Calculated properties

We ran PBE on RhTi4 (I4/mmm) and found that its net magnetization is 0.00 μB per atom.